{"formula": "ScZr", "sg": "P-6m2", "xc": "the RPA on the bulk modulus (on r2SCAN's orbitals)", "bulk modulus by the RPA [GPa]": 77.5}
{"formula": "monoclinic zinc diarsenide", "case": "(100)-oriented surface", "xc": "r2SCAN+rVV10", "ionization energy [eV]": 4.6}
{"formula": "hexagonal InAlO₃", "sg": "P6₃/mmc", "xc": "DD-r2SCANH with spin-orbit coupling", "excess of the least direct gap over the band gap by DD-r2SCANH [eV]": 0.32}
{"formula": "orthorhombic La₄Ni₃Ge", "sg": "Amm2", "xc": "r²SCAN", "density [g/cm³]": 6.88, "energy above competing phases [meV/atom]": 62, "cohesive energy [eV/atom]": 4.61, "states at Fermi level [per eV per atom]": 0.88}
{"formula": "beta-VTeO₄", "sg": "P2₁/c", "xc": "r2SCAN+U", "bipolar splitting [eV]": 0.00}
{"formula": "cubic CdSc₂O₄", "sg": "Fd-3m", "xc": "r²SCAN", "density [g/cm³]": 4.86, "energy above competing phases [meV/atom]": 2, "cohesive energy [eV/atom]": 6.04}
{"formula": "Zr5Rh", "sg": "Cmcm", "case": "(110) surface", "xc": "r²SCAN", "surface energy [J/m²]": 1.8}
{"formula": "orthorhombic La₃Co₂Ga₃", "sg": "Cmcm", "xc": "r²SCAN", "bulk modulus [GPa]": 54}